Calculated properties

According to MACE-MPA-0 (machine-learned potential), Mg2Pb2SnS5 [R-3m] has a ΔEf of -0.81 eV/atom.
At the PBEsol+DMFT level, intermetallic Ta₂Nb₅ [R3̄m] shows a long-time d-shell moment in the paramagnet (maximum over sites) of 0.149 μ_B, a largest instantaneous d-shell magnetic moment of 1.745 μ_B and a quasiparticle mass renormalization of 1.087.
At the HSE06+D3(BJ) level, the neutral tungsten vacancy (site 1 of 3) in vanadium tungsten selenide (VW₃Se₈) [Pmm2] (24-atom supercell, elemental reference states) (remark: doubtful: it includes the strain energy of another functional's geometry) shows a formation energy E_f of 4.22 eV.
According to DFT (r2SCAN), Al substituting for Ge in HfGeS [P4/nmm] (1 in 8) has a lattice parameter a of 3.608 Å, a unit-cell edge length c of 7.999 Å, a doped-site bond distance d_avg, averaged over the 8 nearest neighbours of 2.689 Å and an atomic volume change ΔΩ/Ω0 of -0.066 %.
At the HSE12s level, a titanium dopant on a hafnium site in intermetallic HfCoAl₂ [P4/mmm] (1 of 8 replaced) (remark: doubtful) shows a total magnetization of the cell of 15.43 μ_B.
At the hybrid DFT (HSE06) level, barium strontium cobalt oxide (BaSrCo₃O₅) [Imm2] shows a maximum local spin moment of 2.635 μ_B.
According to PBEsol+DMFT, Ti4Cu5Ag [Cmmm] has a computed band gap of 0.00 eV.
According to DFT (PBEsol), the (11-20) surface of Ta3Cu2Al3 [P3m1] (10.9 Å film) has a D(E) averaged from about 0.2 eV below to about 0.2 eV above EF of 0.536 states/eV per atom.